V_O3 (threefold site) with one Y neighbor in 4 nm of HfO2 over 3.5 nm of SiO2; VASP (PBEsol, Makov-Payne); BE: 0.765 eV; memory window ΔV_th: 3.71 V; log10 retention time (s): 7.63; log₁₀ of the erasing time in s: -1.47
PH3 on Zn in MgO(001) at +1% strain; CCSD(T) embedded in MP2 and periodic PBE-D3; BE: 0.238 eV
N2 bound to the (001) face of NaF strained by +2%; VASP (PBE-D3); BE: 0.0852 eV
CH4 bound to the Ca atom in the +2% strained MgO(001) surface; PySCF (PBE0-D3 in an embedded cluster); BE: 0.153 eV